IrSbAs in P21/c, (001) surface, 11.7 Å film by DFT (LDA) => workfunction 4.87 eV
(311)-oriented L12-ordered Au<sub>3</sub>Cu surface, 3.6 Å thick layer by WC => workfunction 4.62 eV
Mg6CuZn in I4/mmm, (100) surface, 11.0 Å film by HISS => workfunction 3.93 eV
Rh5Al in Cmmm, (010) surface, 11.4 Å film by DFT (LDA) => workfunction 5.11 eV
(110)-oriented MnFe<sub>2</sub>Co<sub>3</sub> surface in P4/mmm, 8.0 Å thick layer by DFT-r2SCAN => workfunction 4.82 eV
(111)-oriented Ca<sub>6</sub>Mg<sub>2</sub>N surface in Fm-3m, 11.8 Å thick layer by WC => workfunction 3.33 eV
(001)-oriented ordered Ta<sub>0.8</sub>Nb<sub>0.2</sub> surface in I4/m, 8.2 Å thick layer by r2SCAN+SOC => workfunction 3.68 eV
(110)-oriented TaRu<sub>3</sub>Si<sub>2</sub> surface in P4/mmm, 8.2 Å thick layer by r2SCAN+SOC => workfunction 4.77 eV
(11-20)-oriented Sc<sub>2</sub>N surface in R-3m, 8.0 Å thick layer by DFT-PBEsol => workfunction 3.10 eV
(001)-oriented ZrRuIn surface in Cmcm, 11.0 Å thick layer by DFT-PBEsol => workfunction 4.00 eV
IrPTe, (100) surface slab, approximately 10 Å thick, indexed in the unit cell of the ordered structure by DFT-PBEsol => workfunction 4.89 eV
(001)-oriented FeZn<sub>2</sub> surface in I4<sub>1</sub>/amd, 16.3 Å thick layer by DFT-HSE06 (remark: doubtful) => workfunction 4.26 eV